Computed values

r2SCAN meta-GGA predicts that clinosafflorite (CoAs$_{2}$) (+0.5% uniaxial deformation along [010]) has a strain energy of 0.381 meV per atom and an axial stress under uniaxial loading (tensile positive) of 1.600 GPa.
r2SCAN meta-GGA gives VRuCoSi3 [R3m] (+1% biaxial strain in the (0001) plane) a minimum optical phonon frequency ω$_{min}$ at the Γ point (imaginary modes negative) of 151.0 cm-1.